Compound & Space group & System & Method & Remark & Result \\
\hline
excess hydrogen atom in a-Pd$_{78}$Cu$_{6}$Si$_{16}$ & - & in one cell, at the highest saddle of the easiest endless path, with nearby atoms Pd 1.70, Pd 1.74, Pd 1.75 Å away & r2SCAN meta-GGA & a learned potential made the glass & net Bader charge of the hydrogen atom -0.05 e; estimated partial volume per H atom 4.3 Å^3; Δr$_{max}$ over all host atoms (found for Pd) 0.18 angstrom \\
H interstitial in amorphous In-Zn-O (In:Zn = 2:1) & - & charge 0, with H bonded to Zn at 1.85 Å, Zn at 1.89 Å, and 2.27 Å from the nearest O & r2SCAN meta-GGA & a learned potential made the glass & H Bader charge -0.19 e \\
GaP & F$\bar{4}$3m, no. 216 & H in an interstitial site at the intrinsic (111) stacking fault, charge +1 & r²SCAN (VASP) & - & Bader charge of H at the lowest-energy site in the fault -0.5 e; closest hydrogen–phosphorus contact at the energetically preferred site inside the fault 1.419 angstrom; QTAIM charge of H at a site remote from the fault -0.5 e; minimum H–P distance far from the fault plane 1.419 angstrom \\
V_O+H complex in a-GaZnO with Ga:Zn = 5:1 & - & charge 0, with H bonded to Ga at 1.57 Å, and 2.45 Å from the nearest O & r2SCAN meta-GGA & a learned potential made the glass & H Bader charge -0.40 e \\
MoN & Pnma, no. 62 & bound H–vacancy pair, with the vacancy on the Mo site,, H next to 1 N & r2SCAN meta-GGA & - & H Bader charge 0.46 e; H Bader volume 2.2 Å^3 \\
interstitial H in amorphous In-Zn oxide (In:Zn = 1:2) & - & charge 0, with H bonded to Zn at 1.77 Å, Zn at 1.81 Å, Zn at 1.94 Å, and 2.25 Å from the nearest O & r2SCAN meta-GGA & a learned potential made the glass & H Bader charge -0.20 e \\
excess hydrogen atom in a-WN & - & in one cell, at the highest saddle of the easiest endless path, with nearby atoms W 1.76, W 1.79, W 1.84, N 2.00 Å away & r2SCAN meta-GGA & a learned potential made the glass & net Bader charge of the hydrogen atom -0.42 e; estimated partial volume per H atom 1.6 Å^3; Δr$_{max}$ over all host atoms (found for W) 0.14 angstrom \\
H_O (one H on an O site) in amorphous In-Ga-Zn oxide with In:Ga:Zn = 1:3:2 & - & charge 0, with H bonded to Ga at 1.63 Å, In at 2.25 Å, and 2.75 Å from the nearest O & r2SCAN meta-GGA & a learned potential made the glass & H Bader charge -0.46 e \\
NiAl & Pm-3m & interstitial H, most stable site, H next to 2 Ni & r2SCAN meta-GGA & - & H Bader charge -0.62 e; H Bader volume 4.4 Å^3 \\
H_O (one H on an O site) in amorphous In-Ga-Zn oxide with In:Ga:Zn = 1:4:1 & - & charge 0, with H bonded to Ga at 1.70 Å, Zn at 1.81 Å, and 2.53 Å from the nearest O & r2SCAN meta-GGA & a learned potential made the glass & H Bader charge -0.46 e \\
TiSi$_{2}$ & Cmcm, no. 63 & H in an interstitial position (H$_{i}$), another low site, H next to 2 Si and 3 Ti, 1.77 Å from the nearest ideal Si site & r2SCAN meta-GGA & - & H Bader charge -0.61 e; H Bader volume 4.5 Å^3 \\
H_O (one H on an O site) in amorphous InGaZnO$_{4}$ & - & charge 0, with H bonded to Ga at 1.70 Å, In at 1.88 Å, and 2.31 Å from the nearest O & r2SCAN meta-GGA & a learned potential made the glass & H Bader charge -0.46 e \\
NbC & Fm-3m & H migration by the interstitial mechanism, at the highest saddle for diffusion in three dimensions, H next to 4 C and 3 Nb & r2SCAN meta-GGA & - & H Bader charge -0.28 e; H Bader volume 2.8 Å^3 \\
Al & Fm-3m & cleavage through a sheet of interstitial H in the (111) plane, 7.26 H per nm² or 1 per 2 primitive cells of the plane, neutral cell, cut between atomic planes 2.30 Å apart, with H on the relaxed surface after cleaving & r2SCAN meta-GGA & - & H Bader charge -0.96 e; shortest H-Al interatomic distance 1.899 angstrom; z(H) − z(topmost host atom) 0.94 angstrom \\
H interstitial in amorphous In-Ga-O (In:Ga = 1:5) & - & charge 0, with H bonded to Ga at 2.13 Å, Ga at 2.17 Å, and 1.93 Å from the nearest O & r2SCAN meta-GGA & a learned potential made the glass & H Bader charge -0.07 e \\
H interstitial in amorphous In-Zn-O (In:Zn = 1:3) & - & charge 0, with H bonded to Zn at 1.73 Å, Zn at 2.13 Å, and 2.12 Å from the nearest O & r2SCAN meta-GGA & a learned potential made the glass & H Bader charge -0.13 e \\